DFT results

Q: What does vdW-DF2 give for AgCdAlTe₃ (010) (Cm) (11.1 Å thick)?
A: The valence band maximum below the vacuum level is 5.49 eV.

Q: What does HISS give for SrSiV₂O₈ (10-10) (P-3) (9.2 Å thick)?
A: The valence band maximum below the vacuum level is 10.21 eV.